DFT results

Within DFT (LDA), cubic YPtSn intermetallic (F-43m) is found to have a calculated VBM–CBM gap of 0.0 eV.